Computed values

Cu3Al5 (space group Pmm2) by PW91 → density of states within about 0.4 eV of the Fermi energy 0.330 states/eV per atom
MoSeTe (space group Pmn2_1), As substituting for Te (As_{Te}) (site 1 of 2), 25% As doping by PBE+D3(BJ) → density of states within about 0.4 eV of the Fermi energy 0.346 states/eV per atom
WTi3C4 (space group R-3m), P substituting for C (next to 3 Ti and 3 W), 1 in 16 by PBE → density of states within about 0.4 eV of the Fermi energy 0.227 states/eV per atom
NaPt3B (space group P6/mmm), Se substituting for B (Se_{B}), 25% Se doping by PBEsol → density of states within about 0.4 eV of the Fermi energy 0.339 states/eV per atom
C15 ZrMo2 (space group Fd-3m), neutral vacancy on the Zr sublattice (V_{Zr}), 24-atom simulation cell by r2SCAN → density of states within about 0.4 eV of the Fermi energy 0.807 states/eV per atom
Ag5Pb2O6 (space group P-31m), Na substituting for Ag (Na_{Ag}) (3-fold site), site fraction 1/10 by r2SCAN → density of states within about 0.4 eV of the Fermi energy 0.098 states/eV per atom
In2GaSbAs2 (space group P3m1), Ge substituting for As (Ge_{As}) (next to 3 Ga and 1 In), site fraction 1/8 by LDA → density of states within about 0.4 eV of the Fermi energy 0.129 states/eV per atom
hexagonal VB2 by PBE+rVV10L → density of states within about 0.4 eV of the Fermi energy 0.411 states/eV per atom
Si5C3Ge2 (space group Cm), neutral C vacancy (site 3 of 3), 30-atom cell by PBE → density of states within about 0.4 eV of the Fermi energy 0.220 states/eV per atom
BiTaS4 (space group Cm), neutral Ta vacancy, 36-atom cell by LDA → density of states within about 0.4 eV of the Fermi energy 0.261 states/eV per atom
Ti3MoAl8 (space group Amm2) by optB88-vdW → density of states within about 0.4 eV of the Fermi energy 0.555 states/eV per atom
PtPdSi (space group P31m), neutral Si vacancy (next to 6 Pd and 3 Pt), 27-atom cell by LDA → density of states within about 0.4 eV of the Fermi energy 0.357 states/eV per atom
Ti2CN (space group P4/mmm), Nb substituting for Ti (Nb_{Ti}) (next to 4 C and 2 N), site fraction 1/16 by PBE → density of states within about 0.4 eV of the Fermi energy 0.324 states/eV per atom
GeSb2Te4 (space group R-3m), neutral vacancy on the Sb sublattice (V_{Sb}), 28-atom simulation cell by LDA → density of states within about 0.4 eV of the Fermi energy 0.489 states/eV per atom
ZrMoS4 (space group P-6m2) by PBE+D3(BJ) → density of states within about 0.4 eV of the Fermi energy 0.187 states/eV per atom, VRH shear modulus G 23.74 GPa, modulus of elasticity (Hill average) 61.83 GPa, single-crystal elastic constant C11 159.8 GPa, single-crystal elastic constant C12 70.53 GPa, single-crystal elastic constant C13 9.63 GPa
HfZrTaSe6, Sb substituting for Se (Sb_{Se}) (next to 2 Ta and 1 Zr) in a sheet, site fraction 1/18 by r2SCAN → density of states within about 0.4 eV of the Fermi energy 0.272 states/eV per atom
PtPd3Si3Ge (space group Cc) by PBE → density of states within about 0.4 eV of the Fermi energy 0.273 states/eV per atom
KRbWCl6 (space group F-43m) by AM05 → density of states within about 0.4 eV of the Fermi energy 0.801 states/eV per atom
PtSeTe (space group P3m1), neutral Se-on-Pt antisite, 27-atom cell by PBE → density of states within about 0.4 eV of the Fermi energy 0.325 states/eV per atom
Cu2Sb-type MnAlGe (space group P4/nmm), neutral Al antisite on the Mn site (Al_{Mn}), 24-atom simulation cell by revTPSS → density of states within about 0.4 eV of the Fermi energy 0.428 states/eV per atom, spin polarization near E_F -22.59 %, total magnetization of the cell 11.88 Bohr magnetons, largest single-site spin moment (m_max) 2.152 Bohr magnetons
TaNb2N3 (space group P-6m2) by PBE (remark: doubtful: the average over energy may be far from the value at the Fermi level itself, and can even change the other way) → density of states within about 0.4 eV of the Fermi energy 0.105 states/eV per atom
In3AsSb2 (space group P3m1) by r2SCAN (remark: doubtful) → density of states within about 0.4 eV of the Fermi energy 0.033 states/eV per atom
FeNiS2, sheet by LDA → density of states within about 0.4 eV of the Fermi energy 0.865 states/eV per atom, spin polarization near E_F 25.40 %, largest single-site spin moment (m_max) 0.906 Bohr magnetons
Be6MnFeCo2Zn6 (space group I-42m) by LDA → density of states within about 0.4 eV of the Fermi energy 0.518 states/eV per atom, spin polarization near E_F -3.17 %, largest single-site spin moment (m_max) 1.703 Bohr magnetons, mixing enthalpy with respect to P-4m2 Be3MnCoZn3 and P-4m2 Be3FeCoZn3 -0.817 meV atom⁻¹
SnSi2Ge3 (space group P3m1), neutral interstitial Sn (Sn_{i}), 24-atom simulation cell by PBEsol → density of states within about 0.4 eV of the Fermi energy 0.278 states/eV per atom
TiPbS2Se2 (space group P3m1), Nb substituting for Pb (Nb_{Pb}), site fraction 1/4 by rev-vdW-DF2 → density of states within about 0.4 eV of the Fermi energy 0.446 states/eV per atom
HfNbVTiO8 (space group Pmmm) by r2SCAN → density of states within about 0.4 eV of the Fermi energy 0.265 states/eV per atom, spin polarization near E_F 62.21 %, largest single-site spin moment (m_max) 1.303 Bohr magnetons
Si2CGe (space group P3m1) by PBE → density of states within about 0.4 eV of the Fermi energy 0.233 states/eV per atom
K2Mg5Sn3 (space group I4/mmm), Au substituting for Mg (Au_{Mg}) (14-fold site), 10% Au doping by PBE → density of states within about 0.4 eV of the Fermi energy 0.396 states/eV per atom
Ti3Co3SiGe2 (space group P-6) by r2SCAN → density of states within about 0.4 eV of the Fermi energy 0.616 states/eV per atom, spin polarization near E_F 3.68 %, largest single-site spin moment (m_max) 0.641 Bohr magnetons
Fe5Co2Pt2Ni (space group P4/mmm), Ag substituting for Fe (Ag_{Fe}) (next to 4 Fe, 4 Ni and 4 Pt), 20% Ag doping by r2SCAN → density of states within about 0.4 eV of the Fermi energy 0.543 states/eV per atom, spin polarization near E_F -51.05 %, total magnetization of the cell 16.81 Bohr magnetons, largest single-site spin moment (m_max) 3.157 Bohr magnetons
Hf3NbS8 (space group P2/m), neutral vacancy on the Hf sublattice (V_{Hf}) (site 1 of 3), 24-atom simulation cell by PBE+D3(BJ) → density of states within about 0.4 eV of the Fermi energy 0.556 states/eV per atom